Simulation summary

| Compound | Symmetry | experiment | Method | Formation enthalpy [eV/atom] |
|---|---|---|---|---|
| SnWO4 | #52 | SnWO4 (phase not stated): formation enthalpy = -1163 kJ/mol, or -2.009 eV/atom (298 K) | r2SCAN+rVV10 | -2.07 |
| Ni5Te3 | #59 | - | r²SCAN | -0.11 |
| BiZn6Al6Ir5O24 | #164 | - | r²SCAN | -1.84 |
| PbHf24Si7O64 | #111 | - | r²SCAN | -3.52 |
| Zn12Sn12BiAs6P17 | #1 | - | r2SCANh | -0.26 |
| ZrGa2 | #194 | - | r²SCAN | -0.56 |
| Pt4Cu3Hg2 | #65 | - | r²SCAN | -0.08 |
| Y2Zr2O7 pyrochlore | - | Y2Zr2O7 (Fm-3m): formation enthalpy = -985.18 kcal/mol (298 K) | r²SCAN | -3.78 |